Simulation summary

Pd2CuAl4 [P4/mmm] | OFR2 (remark: doubtful: it includes the strain energy of another functional's geometry) | formation energy from the elements: -0.58 eV/atom
Y2Si [R-3m] | PBEsol (remark: without LO-TO splitting) | ω_max(Γ): 272 cm⁻¹
InAl3P3Sb [Pmm2], +3% equibiaxial strain in (001) | PET-OMAD-S (machine-learned potential) | strain energy per atom: 11.07 meV atom⁻¹ | mean in-plane stress (negative in compression): 2.484 GPa
ZrNiSi2 [P4mm] | PET-OMat-S (machine-learned potential) | Debye temperature from elastic wave velocities: 430.0 K